Simulation summary

## 2H-MoS₂ (P6₃/mmc), H–Re complex (Hᵢ–Re(Mo)), 2H structure, lattice parameters fixed at measured values, net charge 0
r2SCAN meta-GGA results
remark: such values missed their lab check, which had only other elements
initial-state S 2p binding-energy shift from the perfect crystal (mean over 2 atoms 4.1 Å from the defect's centre): 0.11 eV
initial-state Mo 3d binding-energy shift from the perfect crystal (one atom 4.7 Å from the defect's centre): -0.01 eV
initial-state S 2p binding-energy shift from the perfect crystal (one atom 5.2 Å from the defect's centre): 0.01 eV

## zincblende ZnS, Ag atom occupying a Zn lattice site, defect charge of -1
r2SCAN meta-GGA results
remark: such values missed their lab check, which had only other elements
initial-state S 2p binding-energy shift from the perfect crystal (mean over 4 atoms 2.5 Å from the defect's centre): -0.83 eV
initial-state Zn 2p binding-energy shift from the perfect crystal (mean over 12 atoms 3.8 Å from the defect's centre): -0.46 eV